Calculated properties

[DFT (PBEsol)] TaMo2 [P4/mmm]: softest optical mode frequency at q = 0 (negative if unstable) = 81.73 1/cm
[DFT (PBEsol)] Zr2TaMoC4 [R3m]: softest optical mode frequency at q = 0 (negative if unstable) = 105.8 1/cm
[EAM (force field)] Fe6CoPd5 [Immm]: softest optical mode frequency at q = 0 (negative if unstable) = 85.88 1/cm
[PET-OMat-S (machine-learned potential)] TiNiCuAl [F-43m]: softest optical mode frequency at q = 0 (negative if unstable) = 128.5 1/cm
[MACE-MPA-0 (machine-learned potential)] Fe4CoPt2Ni [P4mm]: softest optical mode frequency at q = 0 (negative if unstable) = 61.04 1/cm
[PET-OMat-S (machine-learned potential)] Pt4Cu5 [I4/mmm]: softest optical mode frequency at q = 0 (negative if unstable) = 86.93 1/cm
[DFT (PBEsol)] Hf2Zn3 [Cmcm]: softest optical mode frequency at q = 0 (negative if unstable) = 58.59 1/cm
[DFT (PBEsol)] TiPtAuCu [I-4m2]: softest optical mode frequency at q = 0 (negative if unstable) = 92.56 1/cm
[DFT-LDA] Sr2SbBr [I41/amd]: softest optical mode frequency at q = 0 (negative if unstable) = 50.13 1/cm
[DFT (PBEsol)] BaY4In5 [P4/mmm]: softest optical mode frequency at q = 0 (negative if unstable) = 40.95 1/cm
[MACE-MPA-0 (machine-learned potential)] LaY3Ag2 [P4/mmm]: softest optical mode frequency at q = 0 (negative if unstable) = 47.17 1/cm
[DFT (PBEsol)] Mn2Ga2Si [P-3m1]: softest optical mode frequency at q = 0 (negative if unstable) = 46.82 1/cm
[DFT (PBEsol)] Ca2AgN [Cmcm]: softest optical mode frequency at q = 0 (negative if unstable) = 56.43 1/cm
[MACE-MPA-0+D3(BJ) (machine-learned potential)] Cu2HfSe3 [P21/m]: softest optical mode frequency at q = 0 (negative if unstable) = 42.57 1/cm
[SevenNet-l3i5 (machine-learned potential)] CuAl11 [C2/m]: softest optical mode frequency at q = 0 (negative if unstable) = 27.98 1/cm
[PET-OMat-S (machine-learned potential)] In2Ga2STe5 [Cm]: softest optical mode frequency at q = 0 (negative if unstable) = 23.97 1/cm